DFT results

Crystal	Space group	Theory	Result
NaLiP2O6	C2/c	r2SCAN shifted to the HSE06 gap	refractive index at 589 nm (at 9° from c) 1.55; refractive index at 589 nm (along b) 1.57; refractive index at 589 nm (nearly perpendicular to the bc plane) 1.58
ZrFe	Pm-3m	r2SCAN meta-GGA	states at the Fermi level per eV per atom of its element (Zr 4d) 0.31; states at the Fermi level per eV per atom of its element (Fe 3d) 0.44
Zr2TaIr3	Immm	r2SCAN meta-GGA	resistivity times mean free path along worst axis 57.5 ×10⁻¹⁶ Ω m²
Sc7Rh2Te2	Imm2	r2SCAN meta-GGA	unscreened plasma energy of free electrons 1.51 eV; least unscreened plasma energy over polarisations 0.97 eV; lowest plasmon 14.73 eV; sunlight absorbed by an opaque piece 51 %; daylight through a 10 nm film 40 %; width of hyperbolic range 0.00 eV
Ra2CaRuO6	Fm-3m	r2SCAN meta-GGA	states at the Fermi level 0.54 per eV per atom
Sc4Ga3Sn	Imm2	r2SCAN meta-GGA	shear modulus 49.6 GPa; Young's modulus 124 GPa; Poisson ratio 0.25; density 5.04 g/cm³; hydrostatic bulk modulus 81.0 GPa; universal anisotropy index 0.57
Cu3In2(PO4)4	P21/c	r2SCAN meta-GGA	hole mass (at 11° from [101]) 3.3 m_e; hole mass (along b) 6.2 m_e; hole mass (at 3° from [10−1]) 16 m_e
Cr2Mn	I4/mmm	r2SCAN meta-GGA	magnetic moment 0.00 μB per atom
Sc4Ru3Ge	R-3m	r2SCAN meta-GGA	elastic constant (C11) 212 GPa; elastic constant (C12) 112 GPa; elastic constant (C13) 94.6 GPa; elastic constant (C33) 227 GPa; elastic constant (C44) 56.8 GPa; elastic constant (C14) -12.6 GPa
CoPdSn4	P4/mmm	r2SCAN meta-GGA	mean Bader charge (Co) -0.46 e; mean Bader charge (Pd) -0.86 e; mean Bader charge (Sn) 0.33 e
La3ZnGe3	Imm2	r2SCAN meta-GGA	electrons per atom (filled shells, La 5d) 2.2; band centre from the Fermi level (filled shells, La 5d) -1.84 eV; electrons per atom (filled shells, La 4f) 0.1; band centre from the Fermi level (filled shells, La 4f) -1.61 eV; electrons per atom (filled shells, Zn 3d) 9.9; band centre from the Fermi level (filled shells, Zn 3d) -7.52 eV
AlPTe4	P-42c	r2SCAN+rVV10	bulk over shear modulus 2.37; longitudinal sound speed 2.52 km/s; transverse sound speed 1.31 km/s; mean sound speed 1.46 km/s; Debye temperature 134 K; minimum lattice thermal conductivity 0.27 W/(m K)